formula & space group & method & result \\
\hline
AgF2H & R-3m & PET-MAD-S 1.6 (machine-learned potential) & modulus of rigidity (Hill average) 3.23 GPa; modulus of elasticity (Hill average) 9.47 GPa; c11 47.17 GPa; c12 39.37 GPa; c13 52.82 GPa; c33 88.55 GPa \\
Au7PdCu & P-31c & EAM (force field) & modulus of rigidity (Hill average) 32.87 GPa; modulus of elasticity (Hill average) 92.57 GPa; highest Γ-point phonon frequency of the simulation cell 154.4 cm⁻¹; relative energy vs. P312 ordering -0.073 meV per atom; Hill-averaged Poisson ratio 0.408; longitudinal wave speed cL in a polycrystal 3.464 km/s \\
ZrSn3SSe7 & Cm & r2SCAN+rVV10 & modulus of rigidity (Hill average) 18.93 GPa; modulus of elasticity (Hill average) 47.45 GPa; Hill-averaged Poisson ratio 0.253 \\
Li5La & F-43m & SevenNet-0 (machine-learned potential) & modulus of rigidity (Hill average) 8.49 GPa; modulus of elasticity (Hill average) 22.58 GPa; c11 32.63 GPa; c12 16.76 GPa; c44 8.89 GPa; Hill-averaged Poisson ratio 0.329 \\